DFT results

monoclinic Ba2 Cd2 Cu2 S5 in C2/m, K_Ba by r2SCAN with HSE06 band edges (remark: further charges may be stable) => no. of unpaired electrons for defect charge 0 1, no. of unpaired electrons for defect charge -1 0.00
monoclinic Al9 Rh2 in P21/c, (001) face, top layer half a layer of Rh, then 2 Al and, on the other side, top layer half a layer of Rh, then Al by DFT-r2SCAN => average surface formation energy 1.63 J m-2, mean tensile surface stress averaged over in-plane directions 1.1 N/m
Li7TaO6 in R3, interstitial O by r2SCAN with HSE06 band edges => no. of unpaired electrons for defect charge +2 0.00, no. of unpaired electrons for defect charge +1 1, no. of unpaired electrons for defect charge 0 0.00, no. of unpaired electrons for defect charge -1 1, no. of unpaired electrons for defect charge -2 0.00
orthorhombic barium indium oxide, neutral V_O, O-rich growth conditions, 8c site at fractional coordinates (0.14, 0.05, 0.47) by DFT-r2SCAN => ΔE_f 3.16 eV
orthorhombic Al1 Si2 Y2 in Immm, Si interstitial migration, path: the easiest by r2SCAN on a learned potential's paths => activation barrier for hopping 1.26 eV
alpha-gallium mononitride, Sn_Ga–S_N center by DFT-r2SCAN => E(+1/+2) - E_VBM 2.40 eV
RbAlSiO4 in Pna21, F on O's site, site 4a at 0.01 0.41 0.52 by r2SCAN with HSE06 band edges => no. of unpaired electrons for defect charge +1 0.00, no. of unpaired electrons for defect charge 0 1, no. of unpaired electrons for defect charge -1 0.00
tetragonal La10 Se19 in P42/n, P_Se, Wyckoff site 8g, x = 0.07, y = 0.61, z = 0.75 by r2SCAN+rVV10 with HSE06 band edges (remark: further charges may be stable) => E(−1/+1) - E_VBM 0.27 eV, E_CBM - E(−1/+1) 0.78 eV
zinc-blende beryllium selenide, (211) face, top layer half a layer of BeSe, then BeSe by DFT-r2SCAN => average surface formation energy 0.89 J m-2, occupied surface-state energy referenced to the valence band top 1.16 eV, energy separation of unfilled surface states below the conduction-band bottom 0.53 eV, mean tensile surface stress averaged over in-plane directions 0.0 N/m
tetragonal Al2 Bi1 S4 in P4/nnc, Cl_S, in the growth limit that most favours this defect by r2SCAN with HSE06 band edges (remark: further charges may be stable) => ΔH_f (E_F = E_VBM + E_g/2) 0.72 eV
niobium trisulphide-HP, (10-1) face, top layer S, then 2 S by r2SCAN+rVV10 => work function φ 5.09 eV
monoclinic hafnium dioxide in P21/c, Ba_Hf–Al_Hf center by PBE0 => metastable E(−3/−2) - E_VBM 2.68 eV
trigonal Ag1 Sc1 Se2 in P-3m1, (10-10) face, top layer Se, then AgSc, from the bulk band edges by DFT-r2SCAN => ionization energy 5.59 eV
trigonal O1 Sc6 in P-31m, (0001) face, top layer half a layer of O, then 3 Sc by DFT-r2SCAN => work function φ 3.70 eV
D022 titanium trialuminide, (101) face, top layer half a layer of Al, then Al and Ti by DFT-r2SCAN => average surface stress (f_xx + f_yy)/2 (positive in tension) 1.6 N/m
rhombohedral Bi2 O6 Zn1 Zr1 in R3, N_O, crystallographic site 9b, atomic coordinates (0.1, 0.73, 0.28) by r2SCAN with HSE06 band edges => zero-phonon line energy E_ZPL for capture of an electron by the defect with charge 0 2.83 eV, reorganisation energy λ for electron capture by a centre of charge 0 0.87 eV, average vibrational quantum for electron capture by a centre of charge 0 45 meV, lower-bound estimate of the Huang–Rhys parameter S for electron trapping in charge state 0 19.2, classical electron capture barrier ΔE_b (initial charge 0) 1.11 eV, E_em (radiative e⁻ capture, initial charge 0) 1.96 eV